Cl at the Σ3 (112)[1-10] symmetric tilt grain boundary in fcc Rh, substituting on the most compressed Rh site, one solute atom per 0.71 nm²
functional: DFT-r2SCAN
remark: this method missed its lab check
solute binding energy relative to a substitutional site in bulk Rh, negative if bound: -0.16 eV